First-principles data

* H at an interstitial site in amorphous Ga-Zn oxide (Ga:Zn = 2:1 at. ratio), 168-atom sample no. 2, Fermi level at the conduction band minimum, against ½H2: DFT-r2SCAN (remark: a learned potential made the glass; not checked against measurements; includes a lasting rearrangement of the glass) formation energy at the most stable site (charge -1, as a hydroxyl beside two trapped electrons) -0.40 eV
* H interstitial in 3:2:1 (In:Ga:Zn) amorphous In-Ga-Zn oxide, 174-atom sample no. 2, Fermi level at the conduction band minimum, against ½H2: DFT-r2SCAN (remark: a learned potential made the glass; not checked against measurements) formation energy at the most stable site (charge +1) -1.29 eV, formation energy at the most stable site (charge -1, counting only the hydride at -1) 0.71 eV
* interstitial H in amorphous In-Ga-Zn oxide (In:Ga:Zn = 5:1:3), 168-atom sample no. 5, Fermi level at the conduction band minimum, against ½H2: HISS (remark: a learned potential made the glass; not checked against measurements) formation energy at the most stable site (charge +1) -1.34 eV, formation energy at the most stable site (charge -1, counting only the hydride at -1) 0.61 eV, formation energy at the most stable site (charge -1, as a hydroxyl beside two trapped electrons) 0.14 eV
* an O vacancy in amorphous In-Ga-Zn oxide (In:Ga:Zn = 2:1:1), 171-atom sample no. 2, Fermi level at the conduction band minimum, against ½O2: HSE06 (relaxed in HSE06) (remark: a learned potential made the glass; not checked against measurements; corrected for the glass's own relaxation) formation energy at the most stable site (charge +2) 2.04 eV
* low-density a-InGaZnO4 containing one V_O, ρ = 5.53 g cm⁻³, 168-atom sample no. 5, Fermi level at the conduction band minimum, against ½O2: HISS (remark: a learned potential made the glass; not checked against measurements; corrected for the glass's own relaxation) formation energy at the most stable site (charge +2) 3.64 eV
* H at an interstitial site in amorphous Ga-Zn oxide (Ga:Zn = 5:1 at. ratio), 174-atom sample no. 2, Fermi level at the conduction band minimum, against ½H2: DD-PBE0 (remark: a learned potential made the glass; not checked against measurements) formation energy at the most stable site (charge +1) 0.52 eV, formation energy at the most stable site (charge -1, counting only the hydride at -1) -0.34 eV
* H at an interstitial site in amorphous In-Zn oxide (In:Zn = 1:3 at. ratio), 153-atom sample no. 2, Fermi level at the conduction band minimum, against ½H2: DD-PBE0 (remark: a learned potential made the glass; not checked against measurements) formation energy at the most stable site (charge +1) -1.14 eV, formation energy at the most stable site (charge -1, counting only the hydride at -1) 0.71 eV
* H interstitial in 2:1:2 (In:Ga:Zn) amorphous In-Ga-Zn oxide, 161-atom sample no. 2, Fermi level at the conduction band minimum, against ½H2: HSE06 (relaxed in HSE06) (remark: a learned potential made the glass; not checked against measurements) formation energy at the most stable site (charge +1) -1.32 eV, formation energy at the most stable site (charge -1, counting only the hydride at -1) 0.67 eV
* H interstitial in 2:3:1 (In:Ga:Zn) amorphous In-Ga-Zn oxide, 174-atom sample no. 3, Fermi level at the conduction band minimum, against ½H2: DFT-r2SCAN (remark: a learned potential made the glass; not checked against measurements) formation energy at the most stable site (charge +1) -0.90 eV, formation energy at the most stable site (charge -1, counting only the hydride at -1) 0.77 eV
* H interstitial in 3:1:2 (In:Sn:Zn) amorphous In-Sn-Zn oxide, 145-atom sample no. 1, Fermi level at the conduction band minimum, against ½H2: DD-PBE0 (remark: a learned potential made the glass; not checked against measurements) formation energy at the most stable site (charge +1) -0.97 eV, formation energy at the most stable site (charge -1, counting only the hydride at -1) 0.82 eV
* H at an interstitial site in amorphous In-Ga oxide (In:Ga = 3:1 at. ratio), 180-atom sample no. 1, Fermi level at the conduction band minimum, against ½H2: DD-PBE0 (remark: a learned potential made the glass; not checked against measurements; includes a lasting rearrangement of the glass) formation energy at the most stable site (charge -1, as a hydroxyl beside two trapped electrons) -0.55 eV
* oxygen vacancy in amorphous Ga2O3, 180-atom sample no. 7, Fermi level at the conduction band minimum, against ½O2: DD-PBE0 (remark: a learned potential made the glass; not checked against measurements) formation energy at the most stable site (charge +2) 4.47 eV
* vacant O site in amorphous In–Ga–Zn oxide (In:Ga:Zn = 3:1:2), mean over samples, Fermi level at the conduction band minimum, against ½O2: DFT-r2SCAN (remark: a learned potential made the glass; not checked against measurements) formation energy at the most stable site (charge +2) 1.44 eV, formation energy at the most stable site (charge 0) 2.58 eV
* H at an interstitial site in amorphous In-Zn oxide (In:Zn = 1:5 at. ratio), 150-atom sample no. 6, Fermi level at the conduction band minimum, against ½H2: HISS (remark: a learned potential made the glass; not checked against measurements) formation energy at the most stable site (charge +1) -0.65 eV, formation energy at the most stable site (charge -1, counting only the hydride at -1) 0.07 eV
* H at an interstitial site in amorphous In-Ga oxide (In:Ga = 1:2 at. ratio), 180-atom sample no. 7, Fermi level at the conduction band minimum, against ½H2: HSE06 (relaxed in HSE06) (remark: a learned potential made the glass; not checked against measurements) formation energy at the most stable site (charge +1) -0.81 eV, formation energy at the most stable site (charge -1, counting only the hydride at -1) 0.52 eV, formation energy at the most stable site (charge -1, as a hydroxyl beside two trapped electrons) 0.14 eV
* interstitial H in amorphous In-Zn oxide (In:Zn = 2:1), mean over samples, Fermi level at the conduction band minimum, against ½H2: HISS (remark: a learned potential made the glass; not checked against measurements) formation energy at the most stable site (charge +1) -1.32 eV, formation energy at the most stable site (charge -1, counting only the hydride at -1) 0.50 eV
* vacant O site in amorphous In–Ga–Zn oxide (In:Ga:Zn = 1:1:4), 156-atom sample no. 1, Fermi level at the conduction band minimum, against ½O2: DFT-r2SCAN (remark: a learned potential made the glass; not checked against measurements) formation energy at the most stable site (charge +2) 2.00 eV, formation energy at the most stable site (charge 0) 2.48 eV
* H at an interstitial site in amorphous In-Ga oxide (In:Ga = 1:5 at. ratio), 180-atom sample no. 7, Fermi level at the conduction band minimum, against ½H2: DFT-HSE06 (remark: a learned potential made the glass; not checked against measurements; includes a lasting rearrangement of the glass) formation energy at the most stable site (charge -1, as a hydroxyl beside two trapped electrons) 0.19 eV
* H interstitial in 1:3:2 (In:Ga:Zn) amorphous In-Ga-Zn oxide, 168-atom sample no. 4, Fermi level at the conduction band minimum, against ½H2: DFT-HSE06 (remark: a learned potential made the glass; not checked against measurements) formation energy at the most stable site (charge +1) -0.73 eV, formation energy at the most stable site (charge -1, counting only the hydride at -1) 0.49 eV, formation energy at the most stable site (charge -1, as a hydroxyl beside two trapped electrons) -0.29 eV
* vacant O site in amorphous In–Ga–Zn oxide (In:Ga:Zn = 1:1:2), 162-atom sample no. 3, Fermi level at the conduction band minimum, against ½O2: DD-PBE0 (remark: a learned potential made the glass; not checked against measurements) formation energy at the most stable site (charge +2) 2.81 eV, formation energy at the most stable site (charge 0) 2.51 eV
* H at an interstitial site in amorphous In-Ga oxide (In:Ga = 1:1 at. ratio), 180-atom sample no. 2, Fermi level at the conduction band minimum, against ½H2: HISS (remark: a learned potential made the glass; not checked against measurements; includes a lasting rearrangement of the glass) formation energy at the most stable site (charge -1, as a hydroxyl beside two trapped electrons) 0.47 eV
* H interstitial in 1:4:1 (In:Ga:Zn) amorphous In-Ga-Zn oxide, 174-atom sample no. 6, Fermi level at the conduction band minimum, against ½H2: DFT-HSE06 (remark: a learned potential made the glass; not checked against measurements) formation energy at the most stable site (charge +1) -0.69 eV, formation energy at the most stable site (charge -1, counting only the hydride at -1) 0.06 eV
* vacant O site in amorphous In–Ga–Zn oxide (In:Ga:Zn = 4:1:1), 174-atom sample no. 2, Fermi level at the conduction band minimum, against ½O2: DFT-HSE06 (remark: a learned potential made the glass; not checked against measurements) formation energy at the most stable site (charge 0) 2.36 eV
* interstitial H in amorphous In-Zn oxide (In:Zn = 1:1), 162-atom sample no. 4, Fermi level at the conduction band minimum, against ½H2: DFT-r2SCAN (remark: a learned potential made the glass; not checked against measurements; corrected for the glass's own relaxation) formation energy at the most stable site (charge +1) -1.76 eV